Computed values

Ga2AlN3 (P31m), Sn_Ga (site 1 of 2), 1 of 12 replaced
functional: SCAN+rVV10
remark: doubtful: it includes the strain energy of another functional's geometry
substitutional energy: 3.75 eV

AlB2-type yttrium diboride, Cr_Y, 1 of 8 replaced
functional: HSE
substitutional energy: 1.69 eV

A15 trimolybdenum silicide (Pm-3n), Co_Mo, 1 of 24 replaced
functional: HSE
substitutional energy: 1.18 eV

Sc4Ge2O (I4/mmm), Sb_Ge, 1 of 10 replaced
functional: vdW-DF-cx
remark: doubtful: it includes the strain energy of another functional's geometry
substitutional energy: -0.09 eV